* SrCuAu$_4$Al$_2$ (No. 166): r2SCAN Sr 4d partial density of states at the Fermi level per eV per Sr atom 0.48, Cu 3d partial density of states at the Fermi level per eV per Cu atom 0.088, Au 5d partial density of states at the Fermi level per eV per Au atom 0.094, Al 3p partial density of states at the Fermi level per eV per Al atom 0.43
* La$_2$ZnGe$_3$ (No. 69): r2SCAN La 5d partial density of states at the Fermi level per eV per La atom 0.53, La 4f partial density of states at the Fermi level per eV per La atom 0.10, Zn 3d partial density of states at the Fermi level per eV per Zn atom 0.011, Ge 4s partial density of states at the Fermi level per eV per Ge atom 0.076, Ge 4p partial density of states at the Fermi level per eV per Ge atom 0.17